Simulation summary

Task: estimate the r2SCAN meta-GGA result for Rh [No. 225].
Answer: share of the equilibrium shape on {100} 10.8 %